Within r2SCAN+U, Mn3GeO4 in Pmn21 is found to have an electrons per atom (filled shells, Mn 3d) of 5.2, a band centre from the valence band top (filled shells, Mn 3d) of -3.03 eV, an electrons per atom (filled shells, Ge 4s) of 1.5, a band centre from the valence band top (filled shells, Ge 4s) of -5.48 eV, an electrons per atom (filled shells, Ge 4p) of 1.4 and a band centre from the valence band top (filled shells, Ge 4p) of -4.06 eV. Within r²SCAN, RaLa2ZnO5 in I4/mcm is found to have an electrons per atom (filled shells, O 2p) of 5.0 and a band centre from the valence band top (filled shells, O 2p) of -1.62 eV. PuReB$_{2}$ in Pnma was studied in r²SCAN, where its electrons per atom (filled shells, B 2p) equals 2.3 and its band centre from the Fermi level (filled shells, B 2p) equals -4.20 eV. (NH4)2CrF6 in P-3m1 was studied in r2SCAN+U+rVV10, where its electrons per atom (filled shells, N 2p) equals 4.2, its band centre from the valence band top (filled shells, N 2p) equals -6.82 eV, its electrons per atom (filled shells, H 1s) equals 0.4, its band centre from the valence band top (filled shells, H 1s) equals -6.87 eV, its electrons per atom (filled shells, Cr 3d) equals 3.7 and its band centre from the valence band top (filled shells, Cr 3d) equals -3.27 eV. LaMo$_{2}$B$_{6}$ in Immm was studied in r²SCAN, where its electrons per atom (filled shells, La 5d) equals 2.0, its band centre from the Fermi level (filled shells, La 5d) equals -3.72 eV, its electrons per atom (filled shells, La 4f) equals 0.3, its band centre from the Fermi level (filled shells, La 4f) equals -1.68 eV, its electrons per atom (filled shells, Mo 4d) equals 5.0 and its band centre from the Fermi level (filled shells, Mo 4d) equals -3.72 eV. Within r²SCAN, Fe2Pd3Pt2 in C2/m is found to have an electrons per atom (filled shells, Fe 3d) of 6.4, a band centre from the Fermi level (filled shells, Fe 3d) of -3.89 eV, an electrons per atom (filled shells, Pd 4d) of 9.3, a band centre from the Fermi level (filled shells, Pd 4d) of -3.05 eV, an electrons per atom (filled shells, Pt 5d) of 9.1 and a band centre from the Fermi level (filled shells, Pt 5d) of -3.37 eV. Within r²SCAN, Y$_{5}$Sc$_{4}$Mg in P2/m is found to have an electrons per atom (filled shells, Y 4d) of 2.3, a band centre from the Fermi level (filled shells, Y 4d) of -1.04 eV, an electrons per atom (filled shells, Sc 3d) of 1.7 and a band centre from the Fermi level (filled shells, Sc 3d) of -0.85 eV. Within r²SCAN, CsOsC$_{3}$O$_{3}$Cl$_{3}$ in P2$_{1}$/c is found to have an electrons per atom (filled shells, Cs 5p) of 6.0, a band centre from the valence band top (filled shells, Cs 5p) of -6.09 eV, an electrons per atom (filled shells, Os 5d) of 6.5, a band centre from the valence band top (filled shells, Os 5d) of -2.80 eV, an electrons per atom (filled shells, C 2p) of 2.1 and a band centre from the valence band top (filled shells, C 2p) of -5.83 eV. Within r²SCAN, ZnGa$_{4}$Al in C2/c is found to have an electrons per atom (filled shells, Al 3p) of 2.1 and a band centre from the Fermi level (filled shells, Al 3p) of -4.66 eV. PdAg2Zn5 in I4/mmm was studied in r²SCAN, where its electrons per atom (filled shells, Pd 4d) equals 9.6, its band centre from the Fermi level (filled shells, Pd 4d) equals -3.57 eV, its electrons per atom (filled shells, Ag 4d) equals 9.9, its band centre from the Fermi level (filled shells, Ag 4d) equals -5.44 eV, its electrons per atom (filled shells, Zn 3d) equals 10 and its band centre from the Fermi level (filled shells, Zn 3d) equals -7.83 eV. Within r2SCAN+rVV10, C26H42Cl4N4O in P1 is found to have an electrons per atom (filled shells, C 2p) of 2.9, a band centre from the valence band top (filled shells, C 2p) of -4.69 eV, an electrons per atom (filled shells, H 1s) of 0.7, a band centre from the valence band top (filled shells, H 1s) of -5.17 eV, an electrons per atom (filled shells, O 2p) of 5.0 and a band centre from the valence band top (filled shells, O 2p) of -3.12 eV. BiCoF$_{5}$ in C2/c was studied in r2SCAN+U, where its electrons per atom (filled shells, F 2p) equals 5.7 and its band centre from the valence band top (filled shells, F 2p) equals -3.91 eV. platinum(IV) fluoride in Cmce was studied in r2SCAN+rVV10, where its electrons per atom (filled shells, Pt 5d) equals 7.4, its band centre from the valence band top (filled shells, Pt 5d) equals -3.81 eV, its electrons per atom (filled shells, F 2p) equals 5.5 and its band centre from the valence band top (filled shells, F 2p) equals -3.92 eV. Within r2SCAN+rVV10, BaCu$_{2}$Sb$_{2}$Se$_{6}$ in P$\bar{1}$ is found to have an electrons per atom (filled shells, Sb 5p) of 2.6, an electrons per atom (filled shells, Se 4p) of 4.7 and a band centre from the valence band top (filled shells, Se 4p) of -2.79 eV. Within r²SCAN, YCuBN in P4/nmm is found to have an electrons per atom (filled shells, Y 4d) of 1.7, a band centre from the Fermi level (filled shells, Y 4d) of -3.84 eV, an electrons per atom (filled shells, Cu 3d) of 9.6, a band centre from the Fermi level (filled shells, Cu 3d) of -3.79 eV, an electrons per atom (filled shells, B 2p) of 2.4 and a band centre from the Fermi level (filled shells, B 2p) of -4.47 eV. Within r²SCAN, Mg$_{3}$AuZn$_{2}$ in Cmmm is found to have an electrons per atom (filled shells, Au 5d) of 9.8, a band centre from the Fermi level (filled shells, Au 5d) of -5.27 eV, an electrons per atom (filled shells, Zn 3d) of 10 and a band centre from the Fermi level (filled shells, Zn 3d) of -7.71 eV.